- InGaZnO₄ (amorphous, quench rate = 3 K/ps), Zn atom (bonded to 4 O; 3.78 Å from the defect) at interstitial H (charge -1; as H on metal; nearest metals Zn at 1.7 Å, In at 2.0 Å, Ga at 2.4 Å, Zn at 3.0 Å and Ga at 3.1 Å): r2SCAN meta-GGA (remark: not checked against measurements; a learned potential made the glass; usually not the lowest form at this charge; without the cell's charged background, about 0.2 eV higher per unit of positive charge; with the core hole its sign may differ) initial-state Zn 1s binding-energy shift (relative to its element's mean in the defect-free film) 0.08 eV, initial-state Zn 1s binding-energy shift (relative to the same atom without the defect) -0.24 eV